DFT results

Formula; Space group; Method; Calculated electronic band gap [eV]
CsAg3Se2; P-3m1; HSE06; 2.65
Tl2PbPaCl8; Pmmm; HSE06; 3.08
Na3Ce2ThSe6; C2/m; HSE06; 0.00
K4Li2TiGe4O13; P4nc; r2SCAN; 4.34